First-principles data

| formula | symmetry | theory | theoretical band gap [eV] |
|---|---|---|---|
| Li₂GeTe₂ | P3̄m1, trigonal | HSE | 2.01 |